Computed values

ordered Mg0.75Zn0.25SiN2 in P1, triclinic / PBEsol / mean separation ⟨d⟩ between magnesium and its 4 closest neighbors: 2.086 Å
MgZnCd4Te6 in Cm / PBEsol / mean separation ⟨d⟩ between magnesium and its 4 closest neighbors: 2.778 Å / mean separation ⟨d⟩ between zinc and its 4 closest neighbors: 2.647 Å
ordered Cd0.5Mg0.5Se0.375Te0.625 in Pm, monoclinic / r2SCAN / mean separation ⟨d⟩ between magnesium and its 4 closest neighbors: 2.711 Å
ordered Mg0.5Cd0.5ZnGeO4 in Imm2, orthorhombic / PBEsol / mean separation ⟨d⟩ between magnesium and its 4 closest neighbors: 2.032 Å
MgCdZnS3 in C222_1, orthorhombic / PBEsol / mean separation ⟨d⟩ between magnesium and its 4 closest neighbors: 2.433 Å
ordered Mg0.25Zn0.75SiN2 in P1, triclinic / PBEsol / mean separation ⟨d⟩ between magnesium and its 4 closest neighbors: 2.070 Å
ordered Mg0.75Zn0.25Se0.75Te0.25 in P1, triclinic / LDA / mean separation ⟨d⟩ between magnesium and its 4 closest neighbors: 2.592 Å
MgCd2Pb3O6 in Imm2, orthorhombic / r²SCAN+rVV10 / mean separation ⟨d⟩ between magnesium and its 4 closest neighbors: 2.007 Å